{"compound": "monoclinic Hg₄CdAs₂I₄", "space_group": "P2₁, monoclinic", "method": "r²SCAN+rVV10", "DOS effective mass m_d* of the conduction band [m0]": 0.13, "effective density of states at the conduction band edge at 300 K [cm⁻³]": 1.2e+18, "energy offset of the second conduction band from the first [eV]": 1.42, "m_h* [m0]": 2.5, "density of states effective mass of holes [m0]": 2.6, "VB effective density of states at 300 K [cm⁻³]": 1.1e+20}